Simulation summary

Compound & Symmetry & System & Functional & Result \\
\hline
NiCu2Sn4 (010) surface & C2/m, no. 12 & 4.1 Å film & DFT (PBEsol) & specific surface energy 0.92 J/m2 \\
TiNbSi4 (001) surface & C2/m, no. 12 & 14.3 Å film & DFT (PBEsol) & WF 4.45 eV \\
Ta2V3Cu & R-3m, no. 166 & - & DFT (r2SCAN) & lattice constant a 4.903 angstrom; lattice constant c 12.58 angstrom; crystal density 11.00 g/cc; average nearest-neighbor distance 2.605 angstrom; mean interatomic distance between tantalum and its 16 nearest neighbouring atoms 2.953 angstrom \\
hexagonal hafnium diboride & - & Ni on the Hf site (Ni_Hf), 1 in 8 & PBEsol+DMFT & largest long-lived d-shell local moment in the paramagnetic state 0.124 μB; max. d-shell μ_inst 1.070 μB \\
Cr2FeGaN & P4/mmm, no. 123 & neutral Cr on the Fe site (Cr_Fe), 30-atom cell & HSEsol & total spin moment ms of the cell 51.62 μB; largest atomic spin magnetic moment 3.033 μB \\
Cd3Se2Te & Imm2 & (010) surface, 6.6 Å film & HISS & ionization potential 6.01 eV \\
GaAl3B2P6 & C2 & neutral Al vacancy (site 1 of 3), 36-atom cell, from the pure elements & DFT (r2SCAN) & formation energy E_f 3.79 eV \\
MgCe & Pm-3m & neutral Mg vacancy, 32-atom cell & DFT (PBEsol) & spin polarization ratio near the Fermi energy 49.48 %; total spin moment ms of the cell 11.14 μB; largest atomic spin magnetic moment 0.662 μB \\
La6RhP2S3 & C2/m, no. 12 & neutral S-site vacancy (V_S) (site 2 of 2), 36-atom cell & hybrid DFT (HSE06) & density of states within about 0.4 eV of the Fermi energy 0.451 states/eV per atom \\
CuAlSeTe & Cc, no. 9 & Sb on the Te site (Sb_Te), 1 in 8 & DFT (PBEsol) & substitution energy 1.24 eV \\
Rb3KZnP2 & R3m, no. 160 & - & DFT (PBEsol) & transverse sound velocity vt of the polycrystalline aggregate 1.687 km/s; Debye temperature (elastic) 169.4 K \\
Ag2Sn3GeTe6 & P-1 & neutral O interstitial, 36-atom cell, from the pure elements & DFT (r2SCAN) & formation energy E_f -0.73 eV \\